First-principles data

* ZrPd4Sn in Cmmm: DFT-r2SCAN mean imaginary part of the interband dielectric function from 800 to 2500 nm 22
* ZrIrPtZn in I-4m2: DFT-r2SCAN mean imaginary part of the interband dielectric function from 800 to 2500 nm 14
* Pd2Pt5Zn2 in C2/m: DFT-r2SCAN mean imaginary part of the interband dielectric function from 800 to 2500 nm 64
* Au5Sn in P-1: DFT-r2SCAN mean imaginary part of the interband dielectric function from 800 to 2500 nm 43
* Nb2Mn in I4/mmm: DFT-r2SCAN mean imaginary part of the interband dielectric function from 800 to 2500 nm 37
* NbRu6In5 in Cmmm: DFT-r2SCAN mean imaginary part of the interband dielectric function from 800 to 2500 nm 19
* IrGa3 in Cmcm: DFT-r2SCAN mean imaginary part of the interband dielectric function from 800 to 2500 nm 29
* YCoSi2 in Cmcm: DFT-r2SCAN mean imaginary part of the interband dielectric function from 800 to 2500 nm 24
* Ag2Au9Ge in P4/mmm: DFT-r2SCAN mean imaginary part of the interband dielectric function from 800 to 2500 nm 55
* TaNb3Se2 in C2/m: DFT-r2SCAN mean imaginary part of the interband dielectric function from 800 to 2500 nm 43
* Ba2Au2Sb in C2/m: r2SCAN+rVV10 mean imaginary part of the interband dielectric function from 800 to 2500 nm 12
* Sc3PbC in Pm-3m: DFT-r2SCAN mean imaginary part of the interband dielectric function from 800 to 2500 nm 8.5
* Ca3Ni6Sb4As2 in Immm: DFT-r2SCAN mean imaginary part of the interband dielectric function from 800 to 2500 nm 23
* Ta3AlN in Cmcm: DFT-r2SCAN mean imaginary part of the interband dielectric function from 800 to 2500 nm 32
* LaIrIn4 in Pmma: DFT-r2SCAN mean imaginary part of the interband dielectric function from 800 to 2500 nm 34
* YbGa4 in I4/mmm: DFT-r2SCAN mean imaginary part of the interband dielectric function from 800 to 2500 nm 44
* V4Ru5Ga in P4/mmm: DFT-r2SCAN mean imaginary part of the interband dielectric function from 800 to 2500 nm 39
* ThIrBC in P4/nmm: DFT-r2SCAN mean imaginary part of the interband dielectric function from 800 to 2500 nm 19
* Pd2Au6Sn in P42/mnm: DFT-r2SCAN mean imaginary part of the interband dielectric function from 800 to 2500 nm 44
* Sc6As2SeS3 in C2/m: DFT-r2SCAN mean imaginary part of the interband dielectric function from 800 to 2500 nm 12
* Sc5Co4Ru in P4/mmm: DFT-r2SCAN mean imaginary part of the interband dielectric function from 800 to 2500 nm 32
* ScRh2Sn in P4/mmm: DFT-r2SCAN mean imaginary part of the interband dielectric function from 800 to 2500 nm 20
* SrZnP in Pnma: DFT-r2SCAN mean imaginary part of the interband dielectric function from 800 to 2500 nm 8.5
* LaMg2GaGe in I4mm: DFT-r2SCAN mean imaginary part of the interband dielectric function from 800 to 2500 nm 29
* RuCuGa2 in Cmme: DFT-r2SCAN mean imaginary part of the interband dielectric function from 800 to 2500 nm 26
* Sc8CTe4Se3 in R-3m: DFT-r2SCAN mean imaginary part of the interband dielectric function from 800 to 2500 nm 19
* SmPtSn in P-62m: DFT-r2SCAN mean imaginary part of the interband dielectric function from 800 to 2500 nm 18
* Ti6O2N in Pnnm: DFT-r2SCAN mean imaginary part of the interband dielectric function from 800 to 2500 nm 31
* Sc3C2Sb in P63/mmc: DFT-r2SCAN mean imaginary part of the interband dielectric function from 800 to 2500 nm 12
* PdPt3B2 in Pm: DFT-r2SCAN mean imaginary part of the interband dielectric function from 800 to 2500 nm 13
* CuSnAs2 in I-42d: DFT-r2SCAN mean imaginary part of the interband dielectric function from 800 to 2500 nm 13
* Ti2Pt3Zn2 in R-3m: DFT-r2SCAN mean imaginary part of the interband dielectric function from 800 to 2500 nm 36